Q: What does r2SCAN give for CaO (P6_3/mmc, hexagonal)?
A: The G is 36 GPa and the Young's modulus E is 96 GPa.
Experimentally, CaO (Fm-3m) has a Young's modulus of 181 GPa (polycrystal, 273 K). Experimentally, CaO (lime, Fm-3m) has a shear modulus of 76.1 GPa (polycrystal, 298 K, 98% dense, ultrasonic interferometry).